DFT results

rev-vdW-DF2 on r²SCAN+rVV10 geometries predicts that one Cr atom on free-standing pristine monolayer 1T-PtS2 (remark: not checked against measurements; a trap on the path costs more to leave; assumes that the spin changes freely) has a penetration barrier through the sheet from the landing site of 1.05 eV. ωB97M-V without VV10//ωB97X-D3(BJ) predicts that gaseous SiF3(hfac) (name: trifluoro(hexafluoroacetylacetonato)silane) (remark: not checked against measurements) has a static isotropic electronic polarizability α_iso of 14.0 Å3. CCSD(T)//ωB97X-D3(BJ) gives dissociative electron capture by gaseous CoHCl2 to give CoCl2 + H⁻ (remark: not checked against measurements; spin-contaminated) a thermochemical threshold at 0 K of 0.52 eV. ωB97M-V//ωB97X-D3(BJ) gives gaseous CrCp (name: (cyclopentadienyl)chromium) (remark: not checked against measurements) a vertical electron affinity (VEA) of 0.72 eV, an adiabatic electron affinity EA_ad of 0.79 eV and an anion vertical detachment energy of 0.91 eV. transition-state theory on r²SCAN+rVV10 (no better than guessing on published processes) gives the initial uptake of dichlorobis(cyclopentadienyl)hafnium after the inhibitor aniline (100 Pa; a full layer wherever it stays) on bare W(110) as against amorphous SiO2 with 4.1 × 10¹⁴ OH/cm² (under 10 Pa of precursor) (remark: this method missed its lab check on sticking probabilities; first steps on ideal surfaces, not a film's selectivity; one patch of a glass that a learned potential made; the reference surface relaxed to a lower form; the slab has a lower form; this approach missed its lab check on selectivity; uptake on SiO2 may be too low; uptake on W(110) may be too high) an orders of magnitude by which uptake on W(110) is faster than on SiO2 at 250 °C of 2.7 and an orders of magnitude by which uptake on W(110) is faster than on SiO2 at 350 °C of 2.7. PBEsol ΔSCF on r²SCAN+rVV10 geometries predicts that a surface O atom (bonded to 4 Mg, and to Ti of the adsorbate; 0.4 Å above the adsorbate-free surface's top heavy atom) beside intact adsorbed Ti(NMe2)4 on pristine MgO(100) (adsorbed at a surface density of 0.71 × 10¹⁴ per cm²) (remark: its lab check passed, but had no case like this) has an EB(O 1s) (adsorbate-free surface E_vac = 0, calibrated to one experimental line) of 534.01 eV and an O 1s binding energy shift relative to the substrate peak of -0.03 eV. RPBE//rev-vdW-DF2 gives the reaction TaCp(CO)3* → Ta(CO)3* + (Cp)* on Al-terminated Al3Ta(110) (remark: the path may rise further; only an estimate, as no saddle converged) an Ea from the adsorbed reactant of 1.53 eV. RPBE//rev-vdW-DF2 predicts that an adsorbed C6H6 layer on Mo–N-terminated β-phase Mo2N(001) (1.08 nm² surface supercell) (remark: not checked against measurements; a forced packing, past saturation) has an average chemisorption or physisorption energy per adsorbate at 4.6 per nm², negative if bound of 1.86 eV.